First-principles data

- Tl$_{2}$Hg$_{5}$Te$_{8}$ (#119): r2SCAN+rVV10 bulk modulus 33 GPa
- brookite TiO2 (Pbca): r2SCAN with the gap of HSE06, with independent particles film's extinction coefficient k at 532 nm 0.00, film's refractive index n at 532 nm 2.48